Simulation summary

Crystal & System & Functional & Remark & Result \\
\hline
amorphous Si$_{3}$N$_{4}$ surface with 4.3 NH$_{2}$ nm⁻² and 4.3 NH nm⁻² & reaction Mo(cht)(CO)3 → Mo(cht)(CO)2* + CO (Mo(cht)(CO)3 = tricarbonyl(cycloheptatriene)molybdenum) at a full inhibitor layer of butanal (bound by butanal → C4H8O*; 0.9 per nm²), 1.16 nm² surface unit cell, gas-phase pressure of 10 Pa & transition-state theory on rev-vdW-DF2//r²SCAN+rVV10 & not checked against measurements; an unconfirmed saddle; its edge-sharing tetrahedra may be unusually reactive; one patch of a glass that a learned potential made; the slab has a lower form; with estimated vibrations & log10 of the net turnover frequency in s⁻¹ at 150 °C, neglecting competing reactions -9.6; log10 of the net turnover frequency in s⁻¹ at 250 °C, neglecting competing reactions -8.1; log10 of the net turnover frequency in s⁻¹ at 350 °C, neglecting competing reactions -7.0 \\
methylated amorphous SiO2 (a model of SiOCH), with 2.8 Si-CH3 and 1.4 OH per nm², carrying the product of O-H* + Ru(cymene)(chd) → O-Ru(cymene)(chd·H)* & reaction Ru(cymene)(chd·H)* + H2 → RuH(cymene)* + chd·H2, 1.45 nm² cell, gas at 10 Pa & transition-state theory on r²SCAN+rVV10 & not checked against measurements; a higher saddle may lie on the way; a lower path may exist; one patch of a glass that a learned potential made; the slab may have a lower form & log10 of the net turnover frequency in s⁻¹ at 150 °C, neglecting competing reactions -4.4; log10 of the net turnover frequency in s⁻¹ at 250 °C, neglecting competing reactions -2.9; log10 of the net turnover frequency in s⁻¹ at 350 °C, neglecting competing reactions -1.8; log10 of the net turnover frequency in s⁻¹ at 450 °C, neglecting competing reactions -1.0 \\
clean (0001) surface of ruthenium & reaction SiMe2(tBu)(NMe2) → SiMe2(tBu)* + NMe2* (SiMe2(tBu)(NMe2) = (tert-butyl)(dimethylamino)dimethylsilane), 1.01 nm² surface unit cell, gas-phase pressure of 10 Pa & transition-state theory on rev-vdW-DF2//r²SCAN+rVV10 & this method missed its lab check on sticking probabilities; a lower path may exist; crowded by its periodic images; with estimated vibrations & log10 of the net turnover frequency in s⁻¹ at 150 °C, neglecting competing reactions -5.7; log10 of the net turnover frequency in s⁻¹ at 250 °C, neglecting competing reactions -5.2; log10 of the net turnover frequency in s⁻¹ at 350 °C, neglecting competing reactions -4.9; log10 of the net turnover frequency in s⁻¹ at 450 °C, neglecting competing reactions -4.6 \\
clean (110) surface of tungsten & reaction HfCp(NMe2)3 → Hf(C5H5)(NMe2)2* + NMe2* (HfCp(NMe2)3 = (cyclopentadienyl)tris(dimethylamido)hafnium) at a full inhibitor layer of C6H6 (bound by C6H6 → C6H5* + ½ H2; 2.7 per nm²), 1.48 nm² surface unit cell, gas-phase pressure of 10 Pa & transition-state theory on optB88-vdW//r²SCAN+rVV10 & not checked against measurements; from a constrained structure, not a true saddle; the final products' energy is unknown; the inhibitors move aside, over an unknown barrier; with estimated vibrations & log10 of the net turnover frequency in s⁻¹ at 150 °C, neglecting competing reactions -30.3; log10 of the net turnover frequency in s⁻¹ at 250 °C, neglecting competing reactions -25.8; log10 of the net turnover frequency in s⁻¹ at 350 °C, neglecting competing reactions -22.8 \\
amorphous HfO$_{2}$ with 6.7 OH/nm² & reaction [C2H5S]* + Hf(NMe2)4 → NMe2* + [C2H5S]Hf(NMe2)3 (Hf(NMe2)4 = tetrakis(dimethylamido)hafnium) at a full inhibitor layer of ethanethiol (bound by EtSH + OH* → C2H5S* + H2O; 3.3 per nm²), less one molecule per cell,, 1.19 nm² surface unit cell, gas-phase pressure of 10 Pa & transition-state theory on rev-vdW-DF2//r²SCAN+rVV10 & not checked against measurements; an unconfirmed saddle; in the adsorbed product the ligand only bridges to the surface; one patch of a glass that a learned potential made; the separated products may be too high; with estimated vibrations & log10 of the net turnover frequency in s⁻¹ at 150 °C, neglecting competing reactions -5.3; log10 of the net turnover frequency in s⁻¹ at 250 °C, neglecting competing reactions -5.8; log10 of the net turnover frequency in s⁻¹ at 350 °C, neglecting competing reactions -6.1 \\
amorphous Al$_{2}$O$_{3}$ with 7.2 OH/nm² & reaction [C2H3O2]* + Ru(EtCp)2 → EtCp* + [C2H3O2]Ru(EtCp)* (Ru(EtCp)2 = bis(ethylcyclopentadienyl)ruthenium) at a full inhibitor layer of acetic acid (bound by AcOH + OH* → C2H3O2* + H2O; 5.4 per nm²), 1.11 nm² surface unit cell, gas-phase pressure of 10 Pa & transition-state theory on r²SCAN+rVV10 & not checked against measurements; crowded by its periodic images; from a constrained structure, not a true saddle; one patch of a glass that a learned potential made; the final products' energy is unknown; the reference layer relaxed to a lower form; the slab has a lower form; with estimated vibrations & log10 of the net turnover frequency in s⁻¹ at 150 °C, neglecting competing reactions -54.9; log10 of the net turnover frequency in s⁻¹ at 250 °C, neglecting competing reactions -44.8; log10 of the net turnover frequency in s⁻¹ at 350 °C, neglecting competing reactions -38.0 \\